Simulation summary

| Crystal | System | Functional | Remark | Result |
|---|---|---|---|---|
| indium zinc oxide (amorphous, 2 In per 1 Zn) | H atom (neighbours In at 1.81 Å (which has 4 O), In at 2.02 Å (3 O); nearest O at 2.45 and 2.69 Å) at an O vacancy holding one H (charge 0; as H on metal; the missing O was bonded to 3 In; nearest metals In at 1.7 Å, Zn at 2.4 Å, In at 2.5 Å, Zn at 2.5 Å and Zn at 3.2 Å) | HSE06 on r²SCAN geometries | not checked against measurements; a learned potential made the glass; the structure isn't a minimum in HSE06; it may ionize in a larger cell; this form is never the stable one in HSE06 | ¹H a_iso 178 MHz; A_min(¹H) (hyperfine principal value of smallest magnitude) 177 MHz; principal value of A(¹H) with the second-largest magnitude 178 MHz; ¹H hyperfine coupling tensor principal component (largest in magnitude) 181 MHz |
| SiClI3 adsorbed on Si-terminated HfSi(210) (axes b < c < a) | - | detailed balance with unit sticking on rev-vdW-DF2 | this method missed its lab check on binding energies; an adsorbate has partly split; a pose with a barely broken bond is lower; some starts fell apart, so it may be short-lived | log10 k_des(200 °C) in s⁻¹ -15.3; log10 k_des(300 °C) in s⁻¹ -9.7; log10 k_des(400 °C) in s⁻¹ -5.9 |
| the reaction MoF5* + Si* → MoF4* + SiF* on Si-terminated Mo3Si(110) | - | RPBE//rev-vdW-DF2 | the path may rise further; only an estimate, as no saddle converged | activation barrier with respect to the separately adsorbed reactants 0.84 eV |
| gas-phase negative ion formation via e⁻ + FNO → NF⁻ + O | - | PBE0-D3(BJ)//ωB97X-D3(BJ) | not checked against measurements | thermochemical threshold at 0 K 5.52 eV |
| SiCl4 on the aminated (001) surface of monoclinic HfO2, carrying 3.8 bridging NH2 and 3.8 bridging OH groups per nm² | undissociated, 0.95 molecules/nm² | RPBE-D3//r²SCAN+rVV10 | not checked against measurements; the surface is metastable, as it has a lower form | E_slab+ads − E_slab − E_ads,free -0.86 eV |
| Ga- and Ta-codoped o-ZrO2 (Pca2₁), Ga at 6.25% and Ta at 6.25% of the cation sublattice | zero pressure, single Zr28Ga2Ta2O64 SQS realization, uniform (no nucleation or domain walls) switching via Pbcm with through-plane O displacement past the cations | r²SCAN+rVV10 | - | mean anion displacement between the two polarization states, relative to the cations 0.753 angstrom; Z* of an anion averaged over its travel -2.02 e |
| aqueous conversion of [Cu(C2H3N3)(H2O)5]²⁺ (octahedral, doublet, ligand bound by 1 ring N, protonated at ring N) to [Cu(C2H3N3)(H2O)4]²⁺ (square pyramidal, doublet, ligand bound by 1 ring N, protonated at ring N) | balanced by liquid water; ligand, in any protonation state: 1,2,4-triazole | PBE0-D3(BJ)/SMD//B3LYP-D4 with no outer waters | not checked against measurements | Gibbs energy change under standard-state conditions at 25 °C 2.8 kJ/mol |
| a-InGaZnO4 (low density, 4.75 g/cc) | Ga atom (bonded to 5 O; 3.50 Å from the defect) at interstitial H (charge -1; as H on metal; nearest metals Zn at 1.6 Å, In at 2.1 Å, Zn at 2.1 Å, Ga at 3.0 Å and In at 3.2 Å) | LAK on r²SCAN geometries | such values missed their lab check; a learned potential made the glass; usually not the lowest form at this charge | gallium-71 quadrupolar coupling C_Q 4.7 MHz |